Computed values

| formula | symmetry | system | functional | remark | result |
|---|---|---|---|---|---|
| α-cristobalite SiO2(101) slab bearing 4.9 single silanols (≡Si-OH) per square nanometer of surface | - | band of the torsion of OH bonded to Si (mixed with the torsion of NH2 bonded to N; 3 modes per cell) at the reacting site after the step O-MoCl4* + N2H4 → O-MoCl3(NHNH2)* + HCl (earlier: MoCl5 binds at O-H and loses Cl as HCl), 1.6 nm² cell | rev-vdW-DF2 | such values missed their lab check in r2SCAN+rVV10; the product may have lower forms; less sure, as it couples to atoms that were held | mean harmonic wavenumber weighted by IR intensity 530 cm^-1 |
| GaN | - | vacancy–phosphorus complex (V_N–P_N), charge -1, Cs symmetry, local vibrational mode: the 2nd highest of 3, in a phonon gap | r²SCAN | its lab check passed, but had no case like this | mode frequency (harmonic) 441 cm^-1 |
| β-Si3N4(0001) surface terminated with 6.0 NH2 and 6.0 NH per nm² | - | band of the N-H stretch of weakly hydrogen-bonded NH bonded to Ru and Si (one mode per cell) at the reacting site after the step N-H* + RuCp2 → N-Ru(C5H5)* + CpH, 1.5 nm² cell | HSE06-D3(BJ) | such values missed their lab check in r2SCAN+rVV10; the product may have lower forms | harmonic normal-mode frequency 3601 cm^-1 |
| H-passivated Si(100)-2×1 surface made up of H–Si–Si–H dimers | - | band of the antisymmetric N-C stretch of CH3 bonded to N (mixed with the rock of CH3 bonded to N; one mode per cell) at the reacting site after the step Si-H* + Mo(NtBu)2(NMe2)2 → Si-Mo(NtBu)2(NMe2)* + HNMe2, 1.2 nm² cell | PBEsol | the product may have lower forms | harmonic normal-mode frequency 1167 cm^-1 |
| amorphous InGaZnO4 with a surface OH density of 6.9 nm⁻² | - | band of the Ga-O stretch of OH bonded to Ga (one mode per cell) at the reacting site before the step O-SnMe3* + H2O → O-SnMe2(OH)* + CH4 (earlier: SnMe4 binds at O-H and loses Me as CH4), 1.2 nm² cell | r2SCAN+rVV10 | such values missed their lab check in r2SCAN+rVV10; one small patch, and a learned potential made the glass | harmonic normal-mode frequency 617 cm^-1 |
| Mo(110), with half a layer of O in threefold hollows (2×1) | - | gain peak (mostly the symmetric N-H stretch of weakly hydrogen-bonded NH2 bonded to two Mo) in the infrared difference spectrum (after less before, reacting groups only, field normal to the surface, 20 cm-1 line width) of the step NH3 → NH2* + H* (NH3 dissociates at a bond to H), 1.1 nm² cell | r2SCAN+rVV10 | such values missed their lab check in r2SCAN+rVV10; the product may have lower forms | harmonic normal-mode frequency 3379 cm^-1 |
| HfO2 | Pca2_1, no. 29 | hydrogen–titanium complex (H_i–Ti_Hf), charge -3, C1 symmetry, local vibrational mode: the highest of 3 | r²SCAN | - | mode frequency (harmonic) 1561 cm^-1; harmonic wavenumber with deuterium substituted for the hydrogen atom of the defect 1115 cm^-1 |